{"formula": "orthorhombic intermetallic Pt5Zn3", "sg": "Cmmm", "case": "+1% uniaxial strain parallel to [001]", "xc": "r2SCAN", "DOS within ~0.2 eV of EF [states/eV per atom]": 0.501, "energy relative to the unstrained structure [meV/atom]": 0.558, "tension-positive uniaxial stress [GPa]": 1.314}
{"formula": "monoclinic intermetallic Ru2CuAl6", "sg": "C2/c", "xc": "HSE06", "theoretical band gap [eV]": 0.00}
{"formula": "Sr2CuCrO3S", "sg": "Pmmn", "case": "spins up-up-down-down", "xc": "M08-HX", "theoretical band gap [eV]": 5.56}
{"formula": "tetragonal Ga2CS", "sg": "P-4m2", "xc": "PBEsol", "incompressibility [GPa]": 113}